Q: What does DFT-r2SCAN give for nitrogen on the oxygen site near the interface of a-HfO₂ on a-InGaZn₄O₇ (a-InGaZn₄O₇ side of interface 1, d = 2.7 Å) (remark: one site in one model; one charge is only metastable; the glass itself may hold the carrier; includes a wider rearrangement of the stack; an unsure charge correction; its depth differs with its charge; the same calculation in HSE06 missed its lab check)?
A: The Fermi level above the amorphous InGaZn₄O₇ VBM at which charge states +4 and +3 have equal formation energy is 1.45 eV and the Fermi level above the amorphous InGaZn₄O₇ VBM at which charge states +3 and +2 have equal formation energy is 1.64 eV.

Task: estimate the TASK result for interstitial-type F defect near the boundary of non-crystalline Al₂O₃ on non-crystalline InGaZn₄O₇ (inside the amorphous Al₂O₃ film, 0.1 Å off interface 1, +1 state bonded to 1 aluminum and 1 zinc, -1 state bonded to 2 aluminum) (remark: one site in one model; one charge is only metastable; the glass itself may hold the carrier; includes a wider rearrangement of the stack; the defect moves or rebonds away from this site; not converged with the cell's size; the same calculation in HSE06 missed its lab check).
Answer: Fermi level above the amorphous InGaZn₄O₇ VBM at which charge states 0 and -1 have equal formation energy -0.36 eV